formula & system & method & remark & N 1s core-electron binding energy (CEBE) from the adsorbate-free substrate's vacuum level on a scale anchored to one measured line [eV] & binding energy offset of the nitrogen 1s photoemission peak from the substrate's own peak [eV] & initial-state N 1s chemical shift referenced to the substrate signal [eV] & ΔBE_final(N 1s) vs. substrate peak [eV] \\
\hline
amorphous Si3N4 with 4.3 NH2 and 4.3 NH per nm² & surface N atom (bonded to H and Si, and to Si of the adsorbate; 0.2 Å below the adsorbate-free surface's top heavy atom) beside reacted SiF4 (split into F3Si (on N) and F (on Si)), coverage 0.86 per nm² & r²SCAN ΔSCF on r²SCAN+rVV10 geometries & its lab check passed, but had no case like this; one small patch, and a learned potential made the glass; the surface is metastable, as it has a lower form; other products may be lower & 402.28 & 1.26 & 0.53 & 0.73 \\